Calculated properties

| Crystal | Space group | Case | Functional | Remark | Effective mass of electrons [m₀] |
|---|---|---|---|---|---|
| NbTaLuYO8 | P2 | - | DFT (PBEsol) | - | 2.71 |
| Sn2ZrBa3O9 | Pmmm | keeping the Pb3ZrSn2O9 lattice | DFT (PBEsol) | - | 0.27 |
| Nb2LaInO7 | I-4m2 | - | DFT (PBEsol) | doubtful: the gap is so narrow that the bands may be inverted | 0.50 |
| Ca2H2ClBr | P4mm | - | r²SCAN+D3(BJ) | - | 0.68 |
| dicesium trisulfide (Cs2S3) | Cmc21 | - | GLLB-SC | - | 0.78 |
| Ti2Si3C5 | R3m | - | DFT (r2SCAN) | doubtful | 0.75 |
| Al3Sc4N7 | R-3m | - | DFT (r2SCAN) | - | 0.39 |
| Ca2BiNbO6 | I4/m | on the lattice of Sr2BiNbO6 | DFT (r2SCAN) | - | 0.63 |
| lithium metaplumbate (Li2PbO3) | Cmc21 | - | DFT (PBEsol) | - | 0.45 |
| GeC3O8 | C2 | - | DFT-LDA | - | 0.90 |
| GeSi2O6 | C2 | -3% uniaxial strain along [100] | DFT (PBEsol) | - | 0.53 |
| Na6Cl5I | Cmmm | under biaxial strain of +0.5% in the (001) plane | DFT (PBE) | - | 0.37 |